Computed values

| compound | system | theory | remark | reaction energy (from the free gas and the empty glass, negative if favourable) [eV] |
|---|---|---|---|---|
| LaAlO3 in the amorphous state | reaction Al-O + H2O → Al-OH + H-O of one molecule with one Al-O bond, at one 1.76 Å bond picked for a low transition state and for a low product, with the attacked Al bonded to 4 O, and the leaving O to 2 Al and 1 La at angles of 95° and 121° to the bond | PBE0-D3(BJ) on r2SCAN+rVV10 geometries | the same calculation in r2SCAN+rVV10 missed its lab check on reaction energies; a learned potential made the glass; other bonds change too; the search is unsure in glasses with a metal; the attacked bond doesn't fully break; the energy may include a settling of the glass | -1.66 |